[WC] cubic Pb4Te3Se (space group Pm-3m) (remark: doubtful: it includes the strain energy of another functional's geometry): mixing enthalpy with respect to Fm-3m PbTe and Fm-3m PbSe = 25.46 meV per atom
[DFT (PBEsol)] Al2InGa3N6 (space group P31m): ρ_calc = 5.495 g cm⁻³, mean nearest-neighbor separation = 1.931 Å, length of lattice vector a = 5.569 Å, c-axis length = 5.198 Å, average nearest-neighbor distance around N (CN = 4) = 1.967 Å